Q: What does HSE06 give for O vacancy close to the Si(001)/Si2N2O interface (d = 0.3 Å from interface 1 into a-Si2N2O, local coordination 2 × Si) (remark: one site in one model; includes a wider rearrangement of the stack; not converged with the cell's size; this method missed its lab check)?
A: The thermodynamic charge-state transition energy (+2/0) from the top of the silicon valence band is 0.21 eV, the (+2/0) charge transition level below the CBM of Si is 0.92 eV, the trap energy E_T − E_V for the +2/0 transition, with respect to the a-Si2N2O valence band is 1.72 eV and the energy from the +2/0 transition level up to the amorphous Si2N2O CBM is 3.29 eV.

Q: What does PBEsol on rescaled r2SCAN geometries give for an added oxygen atom in amorphous W64B20N16 (average over simulation cells, zero-point energy not included) (remark: not checked against measurements; a most stable site has a host atom moved to another place, and a lower one may have been missed; an unconverged hop may be higher; for H in metallic glasses such barriers are mostly above the measured ones; a learned potential made the glass)?
A: The activation energy for diffusion Q_d is 2.31 eV.

Q: What does LAK on r2SCAN geometries give for an O atom (bonded to 2 In and 2 Ga at 1.86 to 2.26 Å) in indium gallium oxide (amorphous, 1 In per 2 Ga) (quenched, defect-free, sample ID 4) (remark: such values missed their lab check; a learned potential made the glass)?
A: The ¹⁷O quadrupolar coupling constant C_Q is 2.97 MHz.

Task: estimate the harmonic transition-state theory on optB88-vdW//rev-vdW-DF2 result for the reaction HI* → H* + I* on Ru(0001) precovered with 2.9 CH2CHCH2 per nm² (1.02 nm² cell) (remark: the same calculation in rev-vdW-DF2 missed its lab check on clean surfaces' barriers).
Answer: log10(k_f/s⁻¹) at 200 °C 12.5, log10(k_f/s⁻¹) at 300 °C 12.5, log10(k_f/s⁻¹) at 400 °C 12.6 and log10(k_rev/s⁻¹) at 300 °C, per site at unit coverages -6.9